| compound | case | functional | remark | harmonic Gibbs free energy of adsorption at 10 Pa and 200 °C [eV] | harmonic Gibbs free energy of adsorption at 10 Pa and 300 °C [eV] | harmonic Gibbs free energy of adsorption at 10 Pa and 400 °C [eV] |
|---|---|---|---|---|---|---|
| CH2NCCH adsorbed on Al/Co-terminated CoAl(110) | - | optB88-vdW//rev-vdW-DF2 | the same calculation in rev-vdW-DF2 missed its lab check on binding energies | -1.77 | -1.46 | -1.17 |
| AlCl adsorbed on the W(110) surface | - | RPBE//rev-vdW-DF2 | the same calculation in rev-vdW-DF2 missed its lab check on binding energies | -1.36 | -1.12 | -0.90 |
| PH3 on the silicon-terminated PtSi(011) surface, Miller index referred to axes b < a < c | - | r2SCAN+rVV10//rev-vdW-DF2 | the same calculation in rev-vdW-DF2 missed its lab check on binding energies | 0.16 | 0.38 | 0.60 |
| SiCl3OC(CH3)(CHC(CH3)(O)) adsorbed on Co/Si-terminated CoSi2(110) | - | rev-vdW-DF2 | this method missed its lab check on binding energies; a lower, chelated state may have been missed | -0.28 | 0.05 | 0.37 |
| surface-bound (CH3)3CNH2 on silicon-terminated Mo5Si3(110) | - | optB88-vdW//rev-vdW-DF2 | the same calculation in rev-vdW-DF2 missed its lab check on binding energies | 0.23 | 0.50 | 0.76 |
| Al(CH3CH(CH2)CH3)2(acac) adsorbed on Al-terminated RuAl(100) | acac: acetylacetonate | r2SCAN+rVV10//rev-vdW-DF2 | the same calculation in rev-vdW-DF2 missed its lab check on binding energies | -1.27 | -0.92 | -0.57 |
| MoCl4 adsorbed on the Mo(110) surface | - | r2SCAN+rVV10//rev-vdW-DF2 | the same calculation in rev-vdW-DF2 missed its lab check on binding energies; some starts fell apart, so it may be short-lived | -4.47 | -4.18 | -3.90 |
| SiH2I2 adsorbed on Si-terminated Mo3Si(110) | - | rev-vdW-DF2 | this method missed its lab check on binding energies; some starts fell apart, so it may be short-lived | -0.54 | -0.27 | 0.00 |